Simulation summary

W in place of Ti at the coincidence-lattice heterointerface of C54 TiSi2(001) and body-centred cubic Ta(110), substituting on the most open Ti site, one solute atom per 1.18 nm², matched at 6:15 surface cells, rotated by 10.7°, Ta strained by 1.6% and 0.2%, with a the shortest axis and c the longest; r2SCAN (remark: not checked against measurements; an idealized interface, with no sites tried inside the Ta); segregation energy from substitutional solution in the TiSi2 bulk (negative when the solute is bound): 0.25 eV
S substituting for Si at the coincidence interface of C54 TiSi2(001) with N-terminated wurtzite AlN(000-1), one solute atom per 0.79 nm², matched at 4:9 surface cells, rotated by 0.1°, AlN strained by 2.5% and 1.9%, with a the shortest axis and c the longest; r2SCAN (remark: not checked against measurements; an idealized interface, with no sites tried inside the AlN); min E_seg vs. substitutional solute in bulk TiSi2 (E_seg < 0: segregation favored): -0.79 eV
TiSi2 (Strukturbericht C54), (113) twin boundary, Mn on Si site, substituting for Si 0.9 Å from the boundary plane, one solute atom per 0.72 nm², with a the shortest axis and c the longest; r2SCAN (remark: not checked against measurements); segregation energy from substitutional solution in the TiSi2 bulk (negative when the solute is bound): -1.70 eV